First-principles data

| Compound | System | Functional | Remark | ΔE per surface charge pair added by HF uptake, vs. the bare slab (negative if favorable) [eV] |
|---|---|---|---|---|
| slab model of the orthorhombic Pca21 ZrO2 (001) surface (free-standing, 6 cation layers) | P along c, 1 F⁻ added to the P+ surface and 1 H⁺ to the P− surface per 27 Å² | one-shot HSE06 on r2SCAN+rVV10 orbitals and geometries | not checked against measurements; rough, as the bare film leaves this phase | -0.668 |